| Compound | Symmetry | System | Functional | Remark | Result | measured |
|---|---|---|---|---|---|---|
| Al2InGaO6 | P-3m1 | - | DFT-PBEsol | - | density 5.415 g/cm³; mean distance to the nearest neighbour 1.915 Å; lattice constant a 3.163 Å; lattice constant c 11.84 Å; mean distance from the Al site to its 5 nearest neighbours 1.859 Å | - |
| α-caesium chloride | - | - | DFT-PBE | - | density 3.752 g/cm³; mean distance to the nearest neighbour 3.644 Å; lattice constant a 4.208 Å; mean distance from the Cl site to its 8 nearest neighbours 3.644 Å | density = 3.988 g/cm³ (single crystal, 298 K), a = 4.12 Å (CsCl type, from d-spacing of (100), powder X-ray diffraction) |
| ordered Mg0.75Zn0.25S | #221 | -0.75% biaxial strain in the (001) plane | DFT-PBEsol | - | density 3.296 g/cm³; mean distance to the nearest neighbour 2.550 Å; shortest distance from Mg to its first shell of neighbours 2.550 Å; longest distance from Mg to its first shell of neighbours 2.581 Å; strain normal to the (001) plane 0.446 % | - |
| Cu2BC2 | #139 | - | DFT-PBE | - | density 5.446 g/cm³; mean distance to the nearest neighbour 1.707 Å; lattice constant a 2.872 Å; lattice constant c 11.97 Å; mean distance from the Cu site to its 5 nearest neighbours 2.189 Å | - |
| ordered Ge0.5Sn0.5F2 | #129 | - | rev-vdW-DF2 | - | density 4.859 g/cm³; mean distance to the nearest neighbour 2.181 Å; lattice constant a 4.396 Å; lattice constant c 9.456 Å; mean distance from the Ge site to its 4 nearest neighbours 2.232 Å | - |
| GaY3C | #221 | - | DFT-r2SCAN | - | density 5.057 g/cm³; mean distance to the nearest neighbour 2.628 Å; lattice constant a 4.855 Å; mean distance from the Ga site to its 12 nearest neighbours 3.433 Å | - |
| NiAs-type chromium(II) telluride | #194 | - | DFT-PBE | not the ground state | density 6.731 g/cm³; mean distance to the nearest neighbour 2.816 Å; lattice constant a 4.121 Å; lattice constant c 6.027 Å; mean distance from the Cr site to its 8 nearest neighbours 2.865 Å | a = 3.981 Å |
| TiSi2O6 | #21 | - | DFT-PBEsol | - | density 2.324 g/cm³; mean distance to the nearest neighbour 1.650 Å; lattice constant a 5.175 Å; lattice constant b 9.456 Å; lattice constant c 5.842 Å; mean distance from the Ti site to its 4 nearest neighbours 1.803 Å | - |
| dilithium tungstate | #227 | - | DFT-PBE | - | density 5.581 g/cm³; mean distance to the nearest neighbour 1.902 Å; lattice constant a 8.540 Å; mean distance from the Li site to its 6 nearest neighbours 2.166 Å | - |
| Sn2S2SeTe | P3m1 | - | rVV10 | - | density 5.175 g/cm³; mean distance to the nearest neighbour 2.770 Å; lattice constant a 3.886 Å; lattice constant c 24.93 Å; mean distance from the Sn site to its 6 nearest neighbours 2.988 Å | - |
| Ba2Pd4PBi3 | #99 | - | DFT-PBE | - | density 8.537 g/cm³; mean distance to the nearest neighbour 2.844 Å; lattice constant a 4.538 Å; lattice constant c 12.83 Å; mean distance from the Bi site to its 5 nearest neighbours 2.882 Å | - |
| CsCl-type SiRu | #221 | +0.8% biaxial strain in the (001) plane | DFT-PBEsol | - | density 8.611 g/cm³; mean distance to the nearest neighbour 2.529 Å; shortest distance from Ru to its first shell of neighbours 2.529 Å; longest distance from Ru to its first shell of neighbours 2.529 Å; strain normal to the (001) plane -0.435 % | unstrained SiRu (β, B2, Pm-3m): density = 8.5 g/cm³ |
| TiWSe4 | #187 | - | rev-vdW-DF2 | - | density 7.151 g/cm³; mean distance to the nearest neighbour 2.555 Å; lattice constant a 3.380 Å; lattice constant c 12.86 Å; mean distance from the Ti site to its 6 nearest neighbours 2.550 Å | - |
| Pb2HfRuO6 | Fm-3m | +1.5% uniaxial strain along [110] | DFT-PBEsol | - | density 10.11 g/cm³; mean distance to the nearest neighbour 2.143 Å; shortest distance from Ru to its first shell of neighbours 1.959 Å; longest distance from Ru to its first shell of neighbours 1.969 Å; mean transverse strain -0.495 % | - |
| NaCuO2 | Cmc21 | - | DFT-r2SCAN | - | density 4.183 g/cm³; mean distance to the nearest neighbour 1.949 Å; lattice constant a 2.740 Å; lattice constant b 11.65 Å; lattice constant c 5.899 Å; shortest distance from Cu to another atom 1.833 Å | - |
| ReSn3S6Se2 | #156 | - | PBE+D3(BJ) | - | density 5.814 g/cm³; mean distance to the nearest neighbour 2.582 Å; lattice constant a 3.530 Å; lattice constant c 23.62 Å; mean distance from the Sn site to its 6 nearest neighbours 2.621 Å | - |
| B2NAs | #12 | - | rev-vdW-DF2 | - | density 4.186 g/cm³; mean distance to the nearest neighbour 1.635 Å; lattice constant a 12.98 Å; lattice constant b 2.630 Å; lattice constant c 5.364 Å; β of the conventional cell 106.8 ° | - |
| Sn2Pd2Cu3Ag | #160 | - | DFT-PBEsol | - | density 10.19 g/cm³; mean distance to the nearest neighbour 2.613 Å; lattice constant a 4.410 Å; lattice constant c 21.73 Å; mean distance from the Pd site to its 14 nearest neighbours 2.901 Å | - |
| Fe3N4 | #227 | - | DFT-PBEsol | - | density 6.054 g/cm³; mean distance to the nearest neighbour 1.815 Å; lattice constant a 7.887 Å; mean distance from the N site to its 4 nearest neighbours 1.895 Å | - |
| Cu2Ga2SSe3 | P3m1 | - | PBE+D3(BJ) | - | density 5.349 g/cm³; mean distance to the nearest neighbour 2.394 Å; lattice constant a 3.948 Å; lattice constant c 12.31 Å; mean distance from the Cu site to its 4 nearest neighbours 2.313 Å | - |
| CaAl2SnO6 | R-3 | at 3 GPa | DFT-PBEsol | - | density 4.234 g/cm³; mean distance to the nearest neighbour 1.941 Å; mean distance from the Al site to its 3 nearest neighbours 1.875 Å | - |
| triiron tetraoxide | #227 | -0.8% biaxial strain in the (110) plane | DFT-PBEsol | not the ground state | density 5.890 g/cm³; mean distance to the nearest neighbour 1.909 Å; shortest distance from O to its first shell of neighbours 1.901 Å; longest distance from O to its first shell of neighbours 1.927 Å; strain normal to the (110) plane 1.246 % | unstrained Fe3O4 (spinel, Fd-3m): density = 5.24 g/cm³ (X-ray density) |
| Ag2AuSb2 | #41 | - | DFT-PBEsol | - | density 9.903 g/cm³; mean distance to the nearest neighbour 2.758 Å; lattice constant a 7.099 Å; lattice constant b 7.037 Å; lattice constant c 8.811 Å; mean distance from the Sb site to its 9 nearest neighbours 3.038 Å | - |
| NaAsF4 | #63 | - | DFT-PBEsol | - | density 2.496 g/cm³; mean distance to the nearest neighbour 1.898 Å; lattice constant a 7.702 Å; lattice constant b 8.205 Å; lattice constant c 7.325 Å; mean distance from the As site to its 4 nearest neighbours 1.849 Å | - |
| ordered Cd0.5Zn0.5Se | #160 | - | DFT-PBEsol | - | density 5.513 g/cm³; mean distance to the nearest neighbour 2.492 Å; lattice constant a 4.137 Å; lattice constant c 20.47 Å; mean distance from the Se site to its 4 nearest neighbours 2.545 Å | - |
| NbVO4 | #65 | - | DFT-PBE | - | density 5.158 g/cm³; mean distance to the nearest neighbour 2.001 Å; lattice constant a 6.624 Å; lattice constant b 6.730 Å; lattice constant c 3.002 Å; mean distance from the V site to its 6 nearest neighbours 2.001 Å | - |
| YScBN3 | C2/m | - | DFT-r2SCAN | - | density 4.714 g/cm³; mean distance to the nearest neighbour 1.800 Å; lattice constant a 11.75 Å; lattice constant b 3.319 Å; lattice constant c 8.787 Å; β of the conventional cell 129.8 ° | - |
| Au4NF | P-43m | at 10 GPa | DFT-PBEsol | - | density 13.36 g/cm³; longest distance from Au to its first shell of neighbours 2.101 Å; change in volume -8.299 % | - |
| Zn2MgSe3 | #156 | - | DFT-PBEsol | - | density 4.590 g/cm³; mean distance to the nearest neighbour 2.461 Å; lattice constant a 4.048 Å; lattice constant c 19.99 Å; mean distance from the Se site to its 4 nearest neighbours 2.486 Å | - |
| GeSnSTe | R3m | - | DFT-PBE | - | density 5.391 g/cm³; mean distance to the nearest neighbour 2.804 Å; lattice constant a 4.173 Å; lattice constant c 21.51 Å; mean distance from the Ge site to its 6 nearest neighbours 2.959 Å | - |
| zinc blende Sn0.5Ge0.5 | - | - | DFT-PBEsol | - | density 5.574 g/cm³; mean distance to the nearest neighbour 2.645 Å; lattice constant a 6.109 Å; mean distance from the Sn site to its 4 nearest neighbours 2.645 Å | - |
| Cd4NaP3 | #166 | - | DFT-PBEsol | - | density 5.311 g/cm³; mean distance to the nearest neighbour 2.637 Å; lattice constant a 4.312 Å; lattice constant c 32.94 Å; mean distance from the Na site to its 12 nearest neighbours 3.236 Å | - |